Calculated properties

Task: estimate the PBEsol result for the Ca-Cu-Zn compound Ca2Cu2Zn in Immm.
Answer: density 4.51 g/cm³ and states at Fermi level 0.67 per eV per atom

Task: estimate the r2SCAN result for ordered Ba0.5Sr0.5C2 in C2.
Answer: density 3.56 g/cm³, energy above competing phases 46 meV/atom and cohesive energy 5.82 eV/atom

Task: estimate the r2SCAN+rVV10 result for cesium lanthanum palladium telluride (CsLa3Pd2Te3) in P-3m1.
Answer: density 6.27 g/cm³, energy above competing phases 54 meV/atom, cohesive energy 4.74 eV/atom and states at Fermi level 0.25 per eV per atom

Task: estimate the r2SCAN result for As24GaGdGe15P8Zn15 in P1.
Answer: density 5.11 g/cm³, energy above competing phases 41 meV/atom and cohesive energy 3.12 eV/atom

Q: What does r2SCAN give for strontium magnesium arsenide (Sr2Mg7As6) in P-31m?
A: The density is 3.68 g/cm³, the energy above competing phases is 37 meV/atom and the cohesive energy is 3.19 eV/atom.

Task: estimate the r2SCAN+rVV10 result for cesium palladium antimonide (CsPd2Sb2) in I4/mmm.
Answer: density 6.68 g/cm³, energy above competing phases 66 meV/atom, cohesive energy 3.51 eV/atom and states at Fermi level 0.47 per eV per atom

Q: What does r2SCAN+U give for gold vanadium oxide (AuV2O6) in P-1?
A: The density is 4.92 g/cm³.

Q: What does r2SCAN give for indium titanium niobium nitride (In2Ti2Nb2N3) in P-3m1?
A: The density is 7.54 g/cm³, the energy above competing phases is 65 meV/atom, the cohesive energy is 5.75 eV/atom and the states at Fermi level is 0.31 per eV per atom.